Formula  Case  Functional  Shortest H–Co distance between the molecule and the surface (H in the molecule, Co in the surface) [Å]  net Bader charge on the adsorbed molecule [e]
clean Co(0001)  H2O adsorbed on a full inhibitor layer of (dimethylamino)trimethylsilane (bound by SiMe3(NMe2) → SiC5H14N* + ½ H2; 2.0 per nm²), 1.47 nm² supercell  r2SCAN+rVV10  2.70  -0.08